First-principles data

Sn₂Si₂CGe₃ (Cmm2), neutral vacancy on the C sublattice (VC) (next to 4 Sn), 32-atom host supercell, chemical potentials taken from the elemental phases by LDA → defect formation enthalpy ΔHf -1.24 eV
Sc₄SeS₃ (Pm3̄m), neutral vacancy on the S sublattice (VS), 32-atom host supercell, chemical potentials taken from the elemental phases by PBEsol (remark: doubtful) → defect formation enthalpy ΔHf 3.79 eV
Co5B2Si (Fmmm), neutral B vacancy, 32-atom cell, from the pure elements by HSE06 (remark: doubtful: it includes the strain energy of another functional's geometry) → defect formation enthalpy ΔHf 0.77 eV
V2Ru3 (I4/mmm), neutral V vacancy, 25-atom cell, V-rich by r2SCAN → defect formation enthalpy ΔHf 2.14 eV
Ga₂InP₂Sb (Cm), neutral vacancy on the Ga sublattice (VGa) (next to 2 P and 2 Sb), 36-atom host supercell, chemical potentials taken from the elemental phases by PBEsol (remark: doubtful) → defect formation enthalpy ΔHf 2.51 eV
Ga4TeSe3 (P21/m), neutral Se-on-Ga antisite (site 1 of 4), 32-atom cell, from the pure elements by MACE-MPA-0+D3(BJ) (machine-learned potential) → defect formation enthalpy ΔHf 2.10 eV
In2HfSe3 (P21/m), neutral Hf interstitial, 48-atom cell, from the pure elements by PET-OMat-S (machine-learned potential) (remark: doubtful: it includes the strain energy of another functional's geometry) → defect formation enthalpy ΔHf 1.30 eV
AlMo₄GeC₂ (P6̄m2), neutral interstitial N (Nᵢ), 32-atom host supercell, chemical potentials taken from the elemental phases by r2SCAN → defect formation enthalpy ΔHf -1.37 eV
GaZrSc₂N (P4/mmm), neutral vacancy on the Sc sublattice (VSc), 30-atom host supercell, chemical potentials taken from the elemental phases by PBEsol → defect formation enthalpy ΔHf 2.11 eV
Zn₃CaF₈ (Cm), neutral vacancy on the Zn sublattice (VZn) (site 1 of 3), 36-atom host supercell, chemical potentials taken from the elemental phases by SevenNet-l3i5 (machine-learned potential) → defect formation enthalpy ΔHf 7.53 eV
Bi₂InSr (P4/mmm), neutral Sr on the In site (SrIn), 32-atom host supercell, chemical potentials taken from the elemental phases by LDA (remark: doubtful: it includes the strain energy of another functional's geometry) → defect formation enthalpy ΔHf -1.37 eV
Ag9In2Bi (P4/mmm), neutral In interstitial, 24-atom cell, from the pure elements by PBEsol (remark: doubtful: the cell, or its vacuum, may be too small for this result) → defect formation enthalpy ΔHf 2.05 eV
GaZn₃Ca₂Ge₄ (P4̄m2), neutral interstitial C (Cᵢ), 30-atom host supercell, chemical potentials taken from the elemental phases by MACE-MPA-0 (machine-learned potential) → defect formation enthalpy ΔHf 2.37 eV
Sn₃Pt₂RhLa₃ (P31m), neutral Pt interstitial (Ptᵢ), 27-atom host supercell, chemical potentials taken from the elemental phases by rMS-RPBEl (remark: doubtful: it includes the strain energy of another functional's geometry) → defect formation enthalpy ΔHf 1.65 eV
PtHfSr₂O₆ (C2/m), neutral Pt interstitial (Ptᵢ), 30-atom host supercell, chemical potentials taken from the elemental phases by MACE-MPA-0 (machine-learned potential) → defect formation enthalpy ΔHf 4.65 eV
SnMoNb₆ (Pm3̄), neutral Nb on the Mo site (NbMo), 32-atom host supercell, chemical potentials taken from the elemental phases by MACE-MPA-0 (machine-learned potential) → defect formation enthalpy ΔHf 0.41 eV
AuKRbP (Amm2), neutral K interstitial (Kᵢ), 32-atom host supercell, chemical potentials taken from the elemental phases by r2SCAN (remark: doubtful) → defect formation enthalpy ΔHf 2.09 eV
Co₃LuB₂ (P6/mmm), neutral vacancy on the Co sublattice (VCo), 36-atom host supercell, chemical potentials taken from the elemental phases by r2SCAN+rVV10 → defect formation enthalpy ΔHf 2.36 eV
AlPd₄Mg₃ (I4/mmm), neutral vacancy on the Mg sublattice (VMg) (14-fold site), 32-atom host supercell, chemical potentials taken from the elemental phases by PBEsol → defect formation enthalpy ΔHf 2.22 eV
Ca2Ag3Ga4Al (P-4m2), neutral O interstitial, 30-atom cell, from the pure elements by HSE06 (remark: doubtful: it includes the strain energy of another functional's geometry) → defect formation enthalpy ΔHf -2.90 eV
Al₅Ru₆P (Immm), neutral vacancy on the Al sublattice (VAl) (site 1 of 3), 24-atom host supercell, chemical potentials taken from the elemental phases by HSE06 (remark: doubtful: it includes the strain energy of another functional's geometry) → defect formation enthalpy ΔHf 4.54 eV
Sn₂AgLa₅ (I4/mmm), neutral La on the Ag site (LaAg), 32-atom host supercell, chemical potentials taken from the elemental phases by PBEsol → defect formation enthalpy ΔHf -0.46 eV
Zr3TiWSi3 (P-6c2), neutral Zr interstitial, 32-atom cell, from the pure elements by OFR2 (remark: doubtful: it includes the strain energy of another functional's geometry) → defect formation enthalpy ΔHf 3.68 eV
La8PtPd5 (I-4), neutral La vacancy (next to 2 Pd and 1 Pt), 28-atom cell, from the pure elements by r2SCAN → defect formation enthalpy ΔHf 1.86 eV